ZnRuFeSi (No. 119)
functional: r²SCAN
net magnetic moment μ: 0.00 μB/atom

S<sub>3</sub>Cl (No. 12)
functional: r2SCAN+D4
volume: 26.6 Å³/atom

Be<sub>3</sub>ZnSe<sub>4</sub> (No. 121)
functional: r2SCANh
E<sub>f</sub>: -0.94 eV per atom

SrIF (No. 62)
functional: HSEsol
E<sub>f</sub>: -3.01 eV per atom

Pd<sub>4</sub>CoLa (No. 123)
functional: GGA-PBE
E<sub>f</sub>: -0.45 eV per atom

NbAuTl<sub>2</sub>O<sub>4</sub> (No. 38)
functional: r²SCAN
high-frequency dielectric constant ε<sub>∞</sub> (r2SCAN): 6.89

RuFeMn<sub>2</sub>Ge<sub>2</sub> (No. 115)
functional: r²SCAN
maximum on-site magnetic moment: 3.84 Bohr magnetons
saturation magnetization: 0.00 T
magnitude of the spin polarization at the Fermi level: 0.0 %
energy by which FM order is favored over the best competing order: -11 meV per magnetic atom

FeMnMgCl<sub>6</sub> (No. 34)
functional: r2SCAN+U
maximum altermagnetic splitting ΔE<sub>max</sub>: 0.49 eV
average altermagnetic spin splitting: 0.073 eV
energy gain of the most stable altermagnetic configuration over the lowest non-altermagnetic one: 0.3 meV per magnetic atom

NaErPO<sub>4</sub>F (No. 12)
functional: HSE
remark: 4f levels left out
computed VBM–CBM gap: 7.73 eV

MnBaO<sub>2</sub> (No. 15)
functional: r2SCAN+U
volume: 17.1 Å³/atom

shandite-type Pb<sub>2</sub>Pd<sub>3</sub>S<sub>2</sub>
functional: PBEsol, harmonic
lowest non-acoustic phonon frequency at Γ using the PBEsol functional (negative values denote imaginary modes): 49 cm-1
highest Γ-point phonon frequency without LO-TO splitting (PBEsol): 338 cm-1
minimum phonon wavenumber over wave vectors that double the unit cell (DFT-PBEsol, negative when imaginary): 34 cm-1
most negative phonon frequency (PBEsol, 0 if no imaginary modes): 0 cm-1
maximum phonon frequency (PBEsol): 341 cm-1
average phonon frequency (PBEsol): 143 cm-1

Ga<sub>8</sub>Cu<sub>3</sub>Lu<sub>3</sub> (No. 71)
functional: r²SCAN
density: 9.06 g cm⁻³
energy above the lowest-energy combination of other phases: 1 meV atom⁻¹
cohesive energy of the solid: 3.86 eV per atom
density of states at the Fermi level: 0.28 per eV per atom

NiOsS4 (P21/c)
functional: r²SCAN
E<sub>f</sub>: -0.45 eV per atom

Hg7O6Cl2 (P-1)
functional: r²SCAN
net magnetic moment μ: 0.00 μB/atom

MoK<sub>2</sub>O<sub>4</sub> (No. 88)
functional: HSE
computed E<sub>g</sub>^dir: 6.11 eV

TlAlS<sub>2</sub>O<sub>8</sub> (No. 166)
functional: r2SCAN+rVV10
density: 4.38 g cm⁻³
energy above the lowest-energy combination of other phases: 55 meV atom⁻¹
cohesive energy of the solid: 4.77 eV per atom